DFT results

Crystal; Space group; Case; Functional; c-axis lattice parameter [Å]; Mass density [g cm⁻³]; Mean nearest-neighbour (NN) spacing [Å]; Shortest Fe nearest-neighbour distance [Å]; Maximum distance from Fe to its first-shell neighbors [Å]; Average transverse strain [%]
Fe₂PtMn₉; P4/mmm, no. 123; uniaxial [100] strain of -3%; DFT (LDA); 10.44; 10.74; 2.385; 2.358; 2.450; 1.116